Calculated properties

- GeAsSe (Pnna, orthorhombic), P_Se: DD-RSH-CAM distance from the P atom to its nearest neighbour, Ge (charge +1) 2.31 Å, displacement of the P atom from the lattice site (charge +1) 0.79 Å, distance from the P atom to its nearest neighbour, Ge (charge 0) 2.30 Å, displacement of the P atom from the lattice site (charge 0) 0.21 Å, distance from the P atom to its nearest neighbour, Ge (charge -1) 2.26 Å, displacement of the P atom from the lattice site (charge -1) 0.16 Å